First-principles data

- Mn3Pd6Zn in P-1, #2: r²SCAN mean Bader atomic volume of manganese 11.2 Å^3, mean Bader atomic volume of palladium 17.0 Å^3, mean Bader atomic volume of zinc 11.6 Å^3
- C4H10CuIN2 in C2/m, #12: r2SCAN+rVV10 mean Bader atomic volume of nitrogen 10.5 Å^3, mean Bader atomic volume of hydrogen 6.0 Å^3, mean Bader atomic volume of copper 14.2 Å^3, mean Bader atomic volume of carbon 7.5 Å^3, mean Bader atomic volume of iodine 48.4 Å^3
- Rb2Tl2Te2S in C2/m, #12: r2SCAN+rVV10 mean Bader atomic volume of rubidium 31.0 Å^3, mean Bader atomic volume of thallium 32.0 Å^3, mean Bader atomic volume of tellurium 53.0 Å^3, mean Bader atomic volume of sulfur 34.7 Å^3
- CrPO4 in Imma: r2SCAN+U mean Bader atomic volume of chromium 7.7 Å^3, mean Bader atomic volume of phosphorus 2.8 Å^3, mean Bader atomic volume of oxygen 14.2 Å^3